MgTi(PO₄)₂(001) slab (space group C2/m) | r²SCAN (remark: may be polar) | surface energy: 2.25 J/m2
ScWB₄ (space group Pbam), interstitial H | r²SCAN (remark: may include the filling of a band) | binding energy of one added H atom: -1.17 eV